{"compound": "IrCo5Al6", "space_group": "#12", "system": "substitutional Ni impurity at the Co site (Ni_Co) (site 1 of 3), sublattice concentration 1/15", "method": "PBEsol", "density of states within about 0.4 eV of the Fermi level [states/eV per atom]": 0.476, "spin polarisation near the Fermi level [%]": 3.83, "largest spin moment on one atom [μB]": 0.122}
{"compound": "ScTe3", "system": "neutral vacant Te site (Va_Te) (6-fold site) in a sheet, 32 atoms/cell", "method": "LDA", "density of states within about 0.4 eV of the Fermi level [states/eV per atom]": 0.301}